Computed values

Crystal; Case; Functional; Pull-back force on F at 6.73 fs [eV/Å]; Pull-back force on F at 14.88 fs [eV/Å]; Pull-back force on F at 25.39 fs [eV/Å]; Pull-back force on F at 36.53 fs [eV/Å]; Pull-back force on F at 53.01 fs [eV/Å]
p(2×2)-reconstructed Si(100) slab (initially adsorbate-free, tilted dimers) with F added at a surface density of 6.8 nm⁻²; recoil ejection of F from the surface, 6.918 eV primary knock-on atom F in the topmost position, 1 F–Si bond to the slab, directed along the normal toward vacuum, 1.18 nm² cell, 0 K, one simulation; r2SCAN molecular dynamics; 4.16; 3.23; 1.96; 1.17; 0.50